Computed values

formula, space group, case, method, remark, result
"Si–Br bond-breaking reaction of Si(SiH3)3–Br, a cluster model for Si following halogen-based etching, with HF2⁻(aq)", -, "1 further explicit water, etchant at 1 mol/L, associative path", LC-ωPBE-D3(BJ)/SMD//B3LYP-D4, "this method missed its lab check; the change with temperature is unreliable; rough, as its top isn't a saddle; with so few waters the barrier may be far off", "log10 of the Eyring rate per bond in s⁻¹ (80 °C, 1 mol/L of etchant) 6.4"
gaseous ZnMe(NiPr2), -, name: (diisopropylamido)(methyl)zinc, binary-encounter-Bethe (BEB) theory on G0W0 levels//ωB97X-D3(BJ), not checked against measurements, total electron-impact ionization cross section at 8 eV 0.0837 Å²; total electron-impact ionization cross section at 10 eV 0.488 Å²; total electron-impact ionization cross section at 12 eV 1.20 Å²; total electron-impact ionization cross section at 15 eV 3.76 Å²; total electron-impact ionization cross section at 20 eV 9.36 Å²; total electron-impact ionization cross section at 30 eV 17.6 Å²
rutile GeO2, P42/mnm, "N on O's site next to N on O's site, charge 0, spin 1, about C2h symmetry", PBEsol on HSE06 geometries, -, net spin on all the Ge atoms -0.04 electrons; net spin on all the N atoms 1.57 electrons; net spin on all the O atoms 0.46 electrons
"hydroxylated monoclinic ZrO2(-111), with 4.5 bridging OH per nm²", -, "surface O atom (bonded to Zr, and to Hf of the adsorbate; 0.6 Å above the adsorbate-free surface's top heavy atom) beside the adsorbed product of the step O-H* + O-Hf(NMe2)3* → (O)2Hf(NMe2)2* + HNMe2 (earlier: Hf(NMe2)4 binds at O-H and loses NMe2 as HNMe2), coverage 0.75 per nm²", PBEsol ΔSCF on r²SCAN+rVV10 geometries, "its lab check passed, but had no case like this; the product may have lower forms", "core-level O 1s binding energy (from the vacuum level of the adsorbate-free surface, calibrated to one measured line) 533.78 eV; core-level O 1s binding-energy shift (relative to the substrate's own line) -1.05 eV"
"near-interface V_Ga at the Al2O3/In0.5Ga0.5As(001) interface, As-terminated", -, "2.4 Å into the In0.5Ga0.5As from interface 2, the lower As-terminated (001) face of In0.5Ga0.5As against Al2O3, at a site bonded to 4 As", DFT-HSE06, one site in one model; this method missed its lab check, isotropic As-75 hyperfine coupling of the atom with the most spin (charge state -2) 22.4 MHz
amorphous indium gallium zinc oxide with an atomic ratio of In:Ga:Zn = 4:2:3, -, "O atom (bonded to 3 In; 2.69 Å from the defect) at an O vacancy holding one H (charge -1; as H on metal; the missing O was bonded to 1 In, 1 Ga and 2 Zn; nearest metals Zn at 1.6 Å, Ga at 1.7 Å, Zn at 2.0 Å, In at 2.6 Å and Zn at 3.2 Å)", HSE06 on r²SCAN geometries, "such values missed their lab check; a learned potential made the glass; it may ionize in a larger cell; metals trap two of the electrons, and in HSE06 such forms are almost never as stable as charge +1", quadrupole coupling C_Q of ¹⁷O 6.11 MHz
amorphous indium gallium zinc oxide with an atomic ratio of In:Ga:Zn = 1:1:4, -, "O atom (bonded to 1 In, 1 Ga and 2 Zn; 3.95 Å from the defect) at interstitial H (charge -1; as a hydroxyl; nearest metals Zn at 2.3 Å, Zn at 2.5 Å, Zn at 2.5 Å, Zn at 2.6 Å and Zn at 2.9 Å)", DFT-r2SCAN, "not checked against measurements; a learned potential made the glass; metals trap two of the electrons, and in HSE06 such forms are almost never as stable as charge +1; includes a lasting rearrangement of the glass; without the cell's charged background, about 0.2 eV higher per unit of positive charge; with the core hole its sign may differ", initial-state O 1s binding-energy shift (relative to its element's mean in the defect-free film) -0.26 eV; initial-state O 1s binding-energy shift (relative to the same atom without the defect) -0.18 eV
[V(H2O)6]³⁺ + NH2OH ⇌ [V(NH2OH)(H2O)5]³⁺ + H2O in water, -, "ligand, in any protonation state: hydroxylamine", r²SCAN-D4/SMD//B3LYP-D4 with 12 explicit outer waters, the same calculation in ωB97M-V/SMD missed its lab check; the method's mean absolute error on like measurements is 2.9 log units, log10 of the binding constant at 25 °C 4.9